First-principles data

Formula	System	Theory	Remark	Core-level O 1s binding energy (from the vacuum level of the adsorbate-free surface, calibrated to one measured line) [eV]	Core-level O 1s binding-energy shift (relative to the substrate's own line) [eV]	Initial-state part of the O 1s shift (relative to the substrate's own line) [eV]	Final-state (screening) part of the O 1s shift (relative to the substrate's own line) [eV]
surface-hydroxylated m-HfO₂(1̄11) (2.3 OH_t and 2.3 OH_br per nm²)	surface O atom (bonded to 2 Hf, and to In of the adsorbate; 0.7 Å below the adsorbate-free surface's top heavy atom) beside the adsorbed product of the step O-H* + InMe3 → O-InMe2* + CH4, adsorbate coverage of 0.76 per nm²	r²SCAN ΔSCF on r²SCAN+rVV10 geometries	its lab check passed, but had no case like this; the product may have lower forms	534.85	-0.35	-0.43	0.08
bare monoclinic-phase ZrO₂ (1̄11) substrate	surface O atom (bonded to 2 Zr, and to In of the adsorbate; level with the adsorbate-free surface's top heavy atom) beside intact adsorbed InMe3, adsorbate coverage of 0.75 per nm²	r²SCAN ΔSCF on r²SCAN+rVV10 geometries	its lab check passed, but had no case like this	534.52	-0.63	-0.70	0.07